Calculated properties

r2SCAN predicts that IrNiAg₃Pt₂ in Cm has a mean distance from the Pt site to its first shell of neighbours of 2.769 Å.